Calculated properties

Within PBEsol+D3(BJ), Ba4Ga4AlSi3 in I-42m (remark: doubtful: it includes the strain energy of another functional's geometry) is found to have a mixing energy relative to BaGaAl and BaGaSi in the P4/nmm structure of 5.918 meV per atom.